Calculated properties

compound, symmetry, functional, remark, energy of mixing from TiO2 and GeO2 in the I4/mmm structure [meV/atom]
TiGeO4, Immm, MACE-MPA-0 (machine-learned potential), doubtful: the cell and its end members may not have kept one structure, 36.10